DFT results

1. Ni10Al2SeS3 in Amm2: SevenNet-l3i5 (machine-learned potential) (remark: doubtful: it includes the strain energy of another functional's geometry) energy of mixing ΔE<sub>mix</sub> (reference states: Ni<sub>5</sub>AlSe<sub>2</sub> and Ni<sub>5</sub>AlS<sub>2</sub>, both in space group I4/mmm) -0.525 meV/atom